Calculated properties

Crystal	Symmetry	Case	Method	Remark	Result
CuO4Sn3	No. 42	-	PBE+D3(BJ)	-	distance from Cu to its farthest first-shell neighbor 1.953 Å
Cu3AsS4	Pmn21	-1% biaxial strain in the (001) plane	DFT-PBE	-	distance from Cu to its farthest first-shell neighbor 2.316 Å; strain along the (001) plane normal 0.567 %
AlCuTi2	No. 65	at 6 GPa	DFT (r2SCAN)	-	distance from Cu to its farthest first-shell neighbor 2.847 Å; volumetric strain -4.221 %
AsClCuIn	No. 24	+2% biaxial strain in the (100) plane	DFT-PBEsol	-	distance from Cu to its farthest first-shell neighbor 2.430 Å; strain along the (100) plane normal -2.570 %
AgCu2Sn	No. 31	+1% biaxial strain in the (001) plane	DFT-PBEsol	-	distance from Cu to its farthest first-shell neighbor 3.098 Å; strain along the (001) plane normal -0.949 %
Co7Cu	No. 12	-1% uniaxial strain along [001]	DFT-PBEsol	-	distance from Cu to its farthest first-shell neighbor 2.484 Å; average strain perpendicular to the loading direction 0.399 %
Ba2LaCu3O7	Pmmm	-1.5% biaxial strain in the (001) plane	DFT-PBE	-	distance from Cu to its farthest first-shell neighbor 2.278 Å; strain along the (001) plane normal 1.332 %
AlCu	No. 2	-	DFT (r2SCAN)	-	distance from Cu to its farthest first-shell neighbor 2.750 Å
Cu2In2S3Se	C2	-1.5% biaxial strain in the (001) plane	DFT-PBEsol	-	distance from Cu to its farthest first-shell neighbor 2.423 Å; strain along the (001) plane normal 1.744 %
Cu4In3AlO8	P2/m	-0.5% uniaxial strain along [001]	DFT (r2SCAN)	-	distance from Cu to its farthest first-shell neighbor 1.844 Å; average strain perpendicular to the loading direction 0.197 %
CuNi2Sn	No. 38	at 3 GPa	DFT-PBE	-	distance from Cu to its farthest first-shell neighbor 2.847 Å; volumetric strain -1.937 %
AgCuS	Cmcm	-	DFT (r2SCAN)	-	distance from Cu to its farthest first-shell neighbor 2.280 Å
Ag5CuSn2	No. 6	-0.5% uniaxial strain along [001]	DFT (LDA)	-	distance from Cu to its farthest first-shell neighbor 2.952 Å; average strain perpendicular to the loading direction 0.217 %
orthorhombic copper(II) selenide	-	+2.25% uniaxial strain along [001]	DFT (r2SCAN)	-	distance from Cu to its farthest first-shell neighbor 2.504 Å; average strain perpendicular to the loading direction -0.260 %
BaCuF4	No. 36	-1.5% biaxial strain in the (001) plane	DFT-PBE	-	distance from Cu to its farthest first-shell neighbor 2.122 Å; strain along the (001) plane normal 1.798 %
AgCuZr4	No. 12	+2.25% biaxial strain in the (010) plane	DFT (r2SCAN)	-	distance from Cu to its farthest first-shell neighbor 3.337 Å; strain along the (010) plane normal -1.936 %
Ag2CuSn	No. 25	+1% uniaxial strain along [001]	DFT (r2SCAN)	-	distance from Cu to its farthest first-shell neighbor 2.994 Å; average strain perpendicular to the loading direction -0.390 %
CuRh	No. 51	-	DFT-PBE	-	distance from Cu to its farthest first-shell neighbor 2.687 Å
příbramite (copper antimony diselenide)	-	-	DFT (r2SCAN)	-	distance from Cu to its farthest first-shell neighbor 2.418 Å
Cu4InGa3O8	C2/m	-1.6% biaxial strain in the (001) plane	DFT (LDA)	-	distance from Cu to its farthest first-shell neighbor 1.810 Å; strain along the (001) plane normal 1.831 %
Pd3AuCu4	Pmm2	-3% uniaxial strain along [001]	DFT-PBEsol	-	distance from Cu to its farthest first-shell neighbor 2.725 Å
CuZn2As2O8	P-1	+0.75% biaxial strain in the (010) plane	DFT-PBEsol	-	distance from Cu to its farthest first-shell neighbor 1.985 Å; strain along the (010) plane normal -0.786 %
AlCu6Ga	No. 25	at 15 GPa	DFT-PBEsol	-	distance from Cu to its farthest first-shell neighbor 2.515 Å; volumetric strain -7.851 %
CoCu4NiSn2	No. 38	-1.2% uniaxial strain along [001]	DFT-PBE	-	distance from Cu to its farthest first-shell neighbor 2.842 Å; average strain perpendicular to the loading direction 0.396 %
Al3Cu2Rh	No. 42	at 2.5 GPa	DFT (r2SCAN)	-	distance from Cu to its farthest first-shell neighbor 2.668 Å; volumetric strain -1.879 %
Cu2MnSn	No. 40	+0.5% uniaxial strain along [100]	DFT-PBEsol	not the ground state	distance from Cu to its farthest first-shell neighbor 2.925 Å; average strain perpendicular to the loading direction -0.146 %
Au3Cu4	No. 44	+1% biaxial strain in the (001) plane	DFT-PBEsol	-	distance from Cu to its farthest first-shell neighbor 2.872 Å
Cu4LaNi	No. 65	-	DFT-PBEsol	-	distance from Cu to its farthest first-shell neighbor 2.542 Å
Br3CsCu2	No. 63	at 1 GPa	DFT-PBEsol	-	distance from Cu to its farthest first-shell neighbor 2.779 Å; volumetric strain -8.714 %
CuFe2Ni5	No. 47	-0.5% biaxial strain in the (001) plane	DFT-PBE	-	distance from Cu to its farthest first-shell neighbor 2.563 Å; strain along the (001) plane normal 0.592 %
Cu5NiSn2	No. 38	-	DFT-PBEsol	-	distance from Cu to its farthest first-shell neighbor 2.918 Å
Au3CuSn4	No. 12	-3% biaxial strain in the (001) plane	DFT-PBE	-	distance from Cu to its farthest first-shell neighbor 2.940 Å; strain along the (001) plane normal 3.942 %